Calculated properties

## wurtzite GaN, Si<sub>Ga</sub>–Ca<sub>Ga</sub>, charge state 0
r²SCAN results
remark: such values missed their lab check
N 1s binding energy shift relative to defect-free bulk in the initial-state approximation (single atom 1.2 Å from the defect centre): -0.60 eV
mean initial-state N 1s binding energy shift of 2 atoms at 2.4 Å from the defect centre, relative to the pristine crystal: 0.45 eV
N 1s binding energy shift relative to defect-free bulk in the initial-state approximation (single atom 2.7 Å from the defect centre): -0.95 eV
N 1s binding energy shift relative to defect-free bulk in the initial-state approximation (single atom 2.8 Å from the defect centre): -1.07 eV
N 1s binding energy shift relative to defect-free bulk in the initial-state approximation (single atom 3.3 Å from the defect centre): 0.35 eV
N 1s binding energy shift relative to defect-free bulk in the initial-state approximation (single atom 3.5 Å from the defect centre): 0.20 eV